When the (20-1) surface of monoclinic GaTe (C2/m) is calculated with r2SCAN+rVV10, the ionization potential is 5.17 eV. In experiments on GaTe (C2/m), the ionisation energy is 4.95 eV.
We ran r2SCAN on Sc3Ir4Al (Pmmm) and found that its mean atomic volume is 15.8 Å³/atom.
We ran r2SCAN on Al2Ti4CO (P-3m1, #164) and found that its r2SCAN resistivity of a square wire of width 8 nm at 300 K, including any spin-orbit correction is 42.0 μΩ cm, its r2SCAN Drude scattering time τ of electrons at 300 K, including any SOC correction is 16.7 fs, its phonon contribution to the resistivity at 77 K from Ziman's formula with the r2SCAN functional and any spin-orbit coupling (SOC) correction is 2.95 μΩ cm, its r2SCAN plasma energy including any spin-orbit correction is 2.81 eV, its phonon-limited TCR at 300 K (r2SCAN, including any SOC correction) is 0.424 % per K and its r2SCAN electrical resistivity anisotropy ratio (max/min, including any SOC correction) is 5.17.
We ran r2SCAN+rVV10 on Cu2SrGeS4 (P3_221, #154) and found that its volumetric mass density is 4.23 g/cm3, its ΔE vs. competing phases is -7 meV per atom and its cohesive energy (E_coh) is 4.27 eV/atom. In the lab, Cu2SrGeS4 (trigonal) shows a density of 4 g/cm³ (directly measured, not X-ray).
We ran r2SCAN on a (10-10) slab of Mn3LuB2 (P6/mmm, #191) and found that its E_surf is 2.22 J m-2.
When SrLi2SiS4 (I-42m, #121) is calculated with r2SCAN+rVV10, the volumetric mass density is 2.65 g/cm3 and the cohesive energy (E_coh) is 4.38 eV/atom. In experiments on SrLi2SiS4 (I-42m), the density is 2.661 g/cm³ (tetragonal, X-ray density).
When a (1 0 0) slab of NiTa2As (P2_1/m, #11) (nonmagnetic calculation) is calculated with PBEsol, the work function Φ is 4.44 eV.
We ran r2SCAN on Bi4Ag3Ba2Li (P4mm, #99) and found that its volumetric mass density is 8.25 g/cm3, its ΔE vs. competing phases is 19 meV per atom, its cohesive energy (E_coh) is 2.89 eV/atom and its N(EF) is 0.32 per eV per atom.
We ran r2SCAN+rVV10 on BaSiP2 (C2/c, #15) and found that its largest principal value of the r2SCAN BTE lattice thermal conductivity tensor at 300 K is 1.32 W/(m·K).
We ran r2SCAN on SrBa4O5 (I4/m, #87) and found that its total magnetic moment per atom is 0.00 μB per atom.
When Zn2Li3SbO6 (C2/m, #12) (temperature: 300) is calculated with Boltzmann equation in PET-MAD, on a structure that the potential relaxed and DFT didn't, the mean relative phonon linewidth at 300 K (BTE, machine-learning potential) is 8.45 %.
We ran MPB, on r2SCAN+rVV10 with the gap of HSE06 on NaSi2N3 (Cmc2_1, #36) and found that its shortest wavelength with anomalous dispersion in a waveguide is 566 nm.
We ran HSE06 on RbNa2YI6 (C2) and found that its calculated direct gap Eg^dir is 4.34 eV and its calculated electronic band gap Eg with SOC included is 3.91 eV.
We ran r2SCAN on a (1 1 -2) slab of BaHfP2O8 (C2/m, #12) and found that its ionization potential is 7.17 eV.
When defect chalcopyrite Ga2ZnSe4 is calculated with r2SCAN, the clamped-ion permittivity ε∞ computed with the r2SCAN functional is 6.74.
We ran r2SCAN on W2Si (Fddd) and found that its modulus of elasticity in shear is 162 GPa and its elastic modulus is 413 GPa.